crystal & symmetry & functional & B0 [GPa] \\
\hline
tetragonal FeTe (iron telluride) & I-4m2 & DFT-r2SCAN & 45 \\
Hf2NiGe & P21/m & DFT-r2SCAN & 153 \\
HgMnS2 & I-42d & DFT-r2SCAN & 59 \\
CaSnN2 & R-3m & DFT-r2SCAN & 158 \\
rhombohedral Th3Ga2S2 & R-3m & DFT-r2SCAN & 110 \\
orthorhombic LiCoRuO4 & Imma & DFT-r2SCAN & 152 \\
HfTe2 & Fd-3m & r²SCAN+rVV10 & 36 \\
tetragonal Sc2TiIr5B2 & P4/mbm & DFT-r2SCAN & 252 \\
triclinic MgSO3·5H2O & P1 & DFT-r2SCAN & 33 \\
triclinic Cu5O4 & P-1 & r²SCAN+U & 115 \\
MnRuSi2 & P21 & DFT-r2SCAN & 184 \\
monoclinic Mn3FeB16 & P2/m & DFT-r2SCAN & 280 \\
monoclinic Zn2FeTa2O8 & C2/c & r²SCAN+U+rVV10 & 153 \\
trigonal ZrMn2Pd3 & P-3m1 & DFT-r2SCAN & 143 \\
tetragonal CaYAlO4 (CALYO) & I4mm & DFT-r2SCAN & 180 \\
VCo3Be2 & P-3m1 & DFT-r2SCAN & 230 \\